Simulation summary

Calculations on a Zn atom (bonded to 2 C, and to 2 N of the surface) of intact adsorbed ZnEt2 on pristine β-Si3N4(10-10) (coverage 0.76 × 10¹⁴ cm⁻²) with PBEsol ΔSCF on r²SCAN+rVV10 geometries (remark: not checked against measurements; at best metastable, as a reacted form is lower) yield a core-level Zn 2p3/2 binding-energy shift relative to Zn bonded to 2 C in gaseous ZnEt2 of -2.66 eV.